When C$_4$F$_{12}$O$_5$Sb$_2$ in C2/c (at 4 GPa) is calculated with DD-PBE0, the theoretical minimum vertical band gap is 8.856 eV.